DFT results

Q³ α-cristobalite SiO2(101) surface (4.9 SiOH nm⁻²), gain peak (mostly the O-H stretch of weakly hydrogen-bonded OH bonded to Si; the lower in wavenumber of 2 such) in the infrared difference spectrum (after less before, reacting groups only, field normal to the surface, 20 cm-1 line width) of the step O-MoOCl3* + NH3 → O-MoOCl2(NH2)* + HCl (earlier: MoOCl4 binds at O-H and loses Cl as HCl), cell covering 1.6 square nanometres by r2SCAN+rVV10 (remark: not checked against measurements; the product may have lower forms) → infrared intensity gained (per cell, as that of one line of the same height) 73 km/mol